RPBE on rescaled r²SCAN geometries run on hexagonal Ti₃SiC₂ (P6₃/mmc), V_Si–O complex, O in 3-fold Ti coordination (remark: not checked against measurements; the lowest interstitial has a host atom off its site, which may take a high barrier to reach) finished: Eb of interstitial O to the vacancy (no ZPE, Eb > 0 for attraction) = 1.23 eV, vacancy trap binding energy for the oxygen interstitial (attraction positive, r2SCAN ZPVE included) = 1.23 eV
DFT (r2SCAN) run on tetragonal Ti₂CN (I4₁/amd), V_N–O complex, O in 6-fold Ti coordination (remark: not checked against measurements; the lowest interstitial has a host atom off its site, which may take a high barrier to reach; in the undisturbed crystal it would dissolve less, bind to vacancies much more strongly and perhaps move faster) finished: Eb of interstitial O to the vacancy (no ZPE, Eb > 0 for attraction) = 5.68 eV, interstitial O–vacancy binding energy including zero-point energy (positive = attractive) = 5.68 eV